Computed values

We ran AM05 on the (10-10) surface of Mg3Y3CuZn2 (P-62m) (6.4 Å film) and found that its work function φ is 2.35 eV.
We ran MACE-MPA-0 (machine-learned potential) on InAu2SnBi (C2/m) and found that its volume per atom is 26.1 Å3/atom.
We ran optB88-vdW on Hg substituting for Al (site 1 of 2) in InGaAl2S6 (R3) (1 in 6) (remark: doubtful: the moment doesn't fit the electron count, so bands are partly filled on this k-mesh) and found that its total spin moment per cell is 0.750 Bohr magnetons and its largest on-site spin moment is 0.057 Bohr magnetons.
We ran mBEEF on the (010) surface of Y2SSe2 (Immm) (5.6 Å film) and found that its theoretical Eg is 2.33 eV.